## HfZrO2 (Cm)
DFT-HSE06 results
calculated band gap: 0.00 eV

## Si: the Si(001) surface with 1 Al, 2 O and 1 H added, structure 709ccd
PBEsol results
energy from the start: -0.01 eV

## monoclinic Pt$_{13}$Cu$_{2}$Zn$_{5}$ (P2/m)
DFT-r2SCAN results
magnetic moment: 0.00 μB/atom

## tetragonal NdNiSb$_{2}$ (P4/nmm)
DFT-r2SCAN results
volume: 23.6 Å³/atom